Calculated properties

We ran HISS on Sc3AlN4 [Amm2, No. 38] and found that its average volume per atom is 14 Å3/atom.

When InB3N3As [R3m, No. 160] is calculated with PBEsol, the lowest Γ-point phonon frequency excluding acoustic modes (imaginary reported as negative) is 65.76 cm^-1.

When SnSi11 [Pmm2, No. 25] (using the GeSi11 cell parameters) is calculated with r2SCANh, the computed band gap is 0.7 eV.

We ran BEEF-vdW on CuNbVO6 [P1, No. 1] and found that its net magnetic moment μ is 0.1 Bohr magnetons per atom.